Simulation summary

W3MoS4O4 in Pm, -3% uniaxial strain along [100]; HISS; calculated lowest direct band-gap energy E_dir 2.194 eV
GaBNAs in P-6m2, -1% biaxial strain in the (0001) plane; rMGGAC; calculated lowest direct band-gap energy E_dir 0.685 eV
Ti3C2N in I4/mmm, on the lattice of Zr3C2N; r²SCAN; ρλ along the c-axis 14.09 10⁻¹⁶ Ω m²
TiNbCN in P-3m1; GGA-PBEsol; calculated band gap Eg 0.0 eV
HgF2 in Pnma, +1% uniaxial strain along [100]; DD-r²SCANH; calculated band gap Eg 4.1 eV
BeZn4SeTe4 in Imm2; TASK; calculated lowest direct band-gap energy E_dir 2.726 eV
Cu2GaSi in P4/mmm, on the lattice of Ni2GaSi; GGA-PBEsol (remark: doubtful); average Fermi velocity 8.625 10⁵ m/s
Cd3Zn4S6Se in R3m; r²SCAN; softest optical mode frequency at q = 0 (negative if unstable) 26.44 cm^-1; mean electronic dielectric constant ε∞ 5.641; n∞ (orientational average) 2.375
Mo2SiGe in Amm2; GGA-PBEsol (remark: doubtful); average Fermi velocity 3.407 10⁵ m/s
cubic double perovskite Ba2ZnWO6, +3.6% biaxial strain in the (110) plane; DD-RSH-CAM; calculated band gap Eg 5.5 eV
HfNb3PdIn in P1; r²SCAN; electronic density of states near the Fermi level (within about 0.4 eV) 0.762 states/eV per atom
CsScTe2 in R-3m; GGA-PBEsol (remark: doubtful); mean electronic dielectric constant ε∞ 8.551; n∞ (orientational average) 2.924